First-principles data

| Crystal | Case | Method | Workfunction [eV] |
|---|---|---|---|
| CTa2 | (10-10) slab, thickness ≈ 8 Å | DFT (PBE) | 3.7 |